Mn2ZnGaGe2 (Cmcm, no. 63) | vdW-DF-cx (remark: doubtful: it includes the strain energy of another functional's geometry) | alloy formation enthalpy from the I4/mmm parent compounds MnGaGe and MnZnGe: -17.24 meV atom⁻¹